DFT results

Crystal  Symmetry  System  Functional  Result
ZrCl2I2  P2/c  neutral I vacancy, 30-atom cell  HSEsol  calculated HOMO-LUMO energy gap ΔE_HL 1.473 eV; total spin moment per cell 1 μB; highest spin magnetic moment among all atomic sites 0.402 μB
ordered Y2Ru3Si0.5Ge4.5  P1, no. 1  distant dopant pair  MS1  calculated HOMO-LUMO energy gap ΔE_HL 0.000 eV
Hg4Zn2Se3Te3  Pm, no. 6  substitutional antimony on the tellurium site (Sb_Te) (next to 4 Hg), substitution level 1/6  r2SCAN0  calculated HOMO-LUMO energy gap ΔE_HL 0.000 eV
PdSnSe3  C2/m, no. 12  substitutional gallium on the palladium site (Ga_Pd), substitution level 1/6  rVV10  calculated HOMO-LUMO energy gap ΔE_HL 0.000 eV
Ba3Ca3As2P4  P-62m, no. 189  neutral vacancy on the barium sublattice (V_Ba), supercell size: 36 atoms  SOGGA  calculated HOMO-LUMO energy gap ΔE_HL 0.000 eV
calcium wolframate  C2/c, no. 15  substitutional manganese on the tungsten site (Mn_W), substitution level 1/4  HSE06  calculated HOMO-LUMO energy gap ΔE_HL 2.198 eV; total spin moment per cell 1 μB; highest spin magnetic moment among all atomic sites 0.966 μB
Ni2FeTaO6  R3  P substituting for O (site 1 of 2), 1 in 24  revPBE0  calculated HOMO-LUMO energy gap ΔE_HL 2.203 eV; total spin moment per cell 19 μB; highest spin magnetic moment among all atomic sites 4.121 μB
hafnium germanate  P4/nbm, no. 125  substitutional scandium on the hafnium site (Sc_Hf), substitution level 1/8  DSH  calculated HOMO-LUMO energy gap ΔE_HL 0.000 eV; total spin moment per cell 1 μB; highest spin magnetic moment among all atomic sites 0.062 μB